## atomic sulfur on Ru(0001) precovered with a monolayer of H at fcc hollow sites, surface coverage 0.99 /nm²
rev-vdW-DF2 results
shortest S(adsorbate)-Ru(surface) bond length: 2.31 Å